First-principles data

1. Co$_{2}$(SeO$_{3}$)F$_{2}$ (#62), (001) facet, Se-terminated, with 2 O (out of O$_{2}$F$_{2}$), 2 F (out of O$_{2}$F$_{2}$), O and 4 Co beneath: r2SCAN+U surface energy 0.53 J/m2
2. zincblende GaP, magnesium on the gallium site neighboring magnesium on the gallium site: r²SCAN lowest energy found relative to the nearest pair (charge -2, 5.45 Å apart) -0.12 eV
3. LaCuW2O8 (P-1), (10-1) surface, ending in O over O, from the bulk band edges: HSE06 electron affinity 3.68 eV
4. orthorhombic BaGe$_{2}$, hydrogen interstitial, in the growth environment that most promotes this defect: r2SCAN with HSE06 band edges formation energy with Fermi level at valence band top (charge +1) 0.89 eV, formation energy with Fermi level at valence band top (charge 0) 1.69 eV, formation energy with Fermi level at valence band top (charge -1) 2.01 eV
5. barium strontium arsenide (Ba$_{2}$Sr$_{3}$As$_{4}$) (#14), carbon on the arsenic site, Wyckoff position 4e (0.0, 0.11, 0.61), at the chemical potential limit most favorable to the defect: r2SCAN+rVV10 with HSE06 band edges formation energy with Fermi level at valence band top (charge +2) 3.09 eV, formation energy with Fermi level at valence band top (charge +1) 2.83 eV, formation energy with Fermi level at valence band top (charge 0) 3.40 eV, formation energy with Fermi level at valence band top (charge -1) 4.38 eV
6. intermetallic Au$_{4}$Al (#198), paired Al-on-Au and Au-on-Al antisites, charge: 0: r²SCAN energy to exchange two nearby atoms 0.71 eV
7. SiC (F-43m), As migration by the interstitial mechanism, 3C, charge +1, unpaired electrons: 2: HSE06 (remark: If the spin changes on the way, to 0 unpaired electrons, the barrier in r2SCAN could be as low as 3.18 eV; If the spin changes on the way, to 0 unpaired electrons, the barrier in HSE06 could be as low as 3.10 eV) migration barrier (in all three dimensions) 3.33 eV
8. Zn$_{4}$SeS$_{3}$ (#215), antisite selenium on the zinc sublattice, in the growth environment that most promotes this defect: r2SCAN with HSE06 band edges formation energy with Fermi level at valence band top (charge +2) 1.06 eV, formation energy with Fermi level at valence band top (charge +1) 1.40 eV, formation energy with Fermi level at valence band top (charge 0) 2.18 eV, formation energy with Fermi level at valence band top (charge -1) 4.28 eV, formation energy with Fermi level at valence band top (charge -2) 6.49 eV
9. CrSeI (#63): r2SCAN+rVV10 nearest neighbours (Cr–Se) 2.53 Å, nearest neighbours (Cr–I) 2.72 Å
10. sodium copper zirconium fluoride (NaCuZr$_{2}$F$_{11}$) (#2), (011) facet, terminated by a half-occupied layer of F, with 2 F beneath: r²SCAN surface energy 0.36 J/m2
11. NaW$_{2}$O$_{5}$(AsO$_{4}$) (#19), hydrogen interstitial: HSE06 (remark: further charges may be stable) transition level above valence band (+1/0) 3.20 eV, transition level below conduction band (+1/0) 0.02 eV
12. GdHBr$_{2}$ (#194): r2SCAN+rVV10 computed least direct gap 3.32 eV